orthorhombic ordered In0.75Ga0.25As0.5Sb0.5 in Pmm2 was studied in r²SCAN, where its min. optical phonon freq. at Γ (imag. as negative) equals 37.26 cm-1.
Nb6Mo in C2/m was studied in PET-OMat-S (machine-learned potential), where its min. optical phonon freq. at Γ (imag. as negative) equals 91.54 cm-1.
Within SevenNet-0 (machine-learned potential), tetragonal FeAg8 in I4/mmm is found to have a min. optical phonon freq. at Γ (imag. as negative) of 63.61 cm-1.
rhombohedral Pd4HgO8 in R-3m was studied in SevenNet-l3i5 (machine-learned potential), where its min. optical phonon freq. at Γ (imag. as negative) equals -40.64 cm-1.
orthorhombic Sc5TiZn6 in Immm was studied in MACE-MPA-0 (machine-learned potential), where its min. optical phonon freq. at Γ (imag. as negative) equals 44.21 cm-1.
Within PET-OMat-S (machine-learned potential), tetragonal Ta7TiAu4 in I4mm is found to have a min. optical phonon freq. at Γ (imag. as negative) of 50.96 cm-1.
tetragonal Ag2LiSbS4 in I-42m was studied in PET-OMAD-S+D3(BJ) (machine-learned potential), where its min. optical phonon freq. at Γ (imag. as negative) equals 42.59 cm-1.
Within GGA-PBEsol, rhombohedral ordered MgS0.25Te0.75 in R3m is found to have a min. optical phonon freq. at Γ (imag. as negative) of 28.10 cm-1.
Within CHGNet 0.3.0 (machine-learned potential), Ca2HfFeO6 in Fm-3m is found to have a min. optical phonon freq. at Γ (imag. as negative) of -230.6 cm-1.
Within SevenNet-0 (machine-learned potential), monoclinic ordered Sn2.5Si0.5C2 in Cm is found to have a min. optical phonon freq. at Γ (imag. as negative) of 45.52 cm-1.
cubic Rh3Ga in Fm-3m was studied in MACE-MPA-0 (machine-learned potential), where its min. optical phonon freq. at Γ (imag. as negative) equals 110.7 cm-1.
orthorhombic YIrGe2 in Cmcm was studied in MACE-MPA-0 (machine-learned potential), where its min. optical phonon freq. at Γ (imag. as negative) equals -40.46 cm-1.